Computed values

At the r2SCAN-D4 level, CAN-type SiGeO4 with 12 CF2 bridges shows a H2O binding energy of 35.9 kJ/mol and a density (calc.) of 2.64 g cm⁻³.